Simulation summary

SnGe [P-3m1] was studied in GGA-PBEsol, where its electronic density of states near the Fermi level (within about 0.4 eV) equals 0.087 states/eV per atom.
Within LDA, a neutral Mg vacancy (site 1 of 2) in SrMg2 [P63/mmc] (36-atom cell) is found to have an electronic density of states near the Fermi level (within about 0.4 eV) of 0.723 states/eV per atom.